First-principles data

HISS gives rhombohedral CuAuSn6 [R-3, no. 148] a density of states within about 0.2 eV of the Fermi level of 0.405 states/eV per atom.